| crystal | system | theory | d(Ti–O_phenolic) [Å] | length of the bond between Ti and the ring N of the ligand [Å] | Ti–O distance (terminal oxo) [Å] | shortest Ti–O(hydroxo) bond distance [Å] | maximum Ti–OH bond distance [Å] |
|---|---|---|---|---|---|---|---|
| [TiO(C9H6NO)(OH)3]2- in aqueous media | distorted octahedral, singlet, ligand bound by 1 phenolic O and 1 ring N; ligand, in any protonation state: 8-hydroxyquinolinate | B3LYP-D4/C-PCM with no outer waters | 2.276 | 2.312 | 1.701 | 1.976 | 1.986 |